Computed values

crystal; symmetry; method; theoretical band gap E_g [eV]
monoclinic In3 Ni7; C2/m; PBEsol+DMFT; 0.00